First-principles data

Compound & Space group & System & Theory & Remark & Result \\
\hline
HfSeTe & - & sheet, +4.8% biaxial strain in its plane & HSE03 & - & calculated band gap 0.89 eV \\
AsVSe$_2$Te$_2$ & P2/m, monoclinic & lattice parameters set to SbVSe$_2$Te$_2$ values & PBE+D3(BJ) & - & net moment 0.00 μB/atom \\
GeSb$_2$SeTe$_3$ & - & isolated sheet, strained +4% along both in-plane axes & HSE06@PBE & - & calculated band gap 0.75 eV \\
WMoO4 & - & sheet & LAK & doubtful: it includes the strain energy of another functional's geometry & energy of formation -2.01 eV/atom \\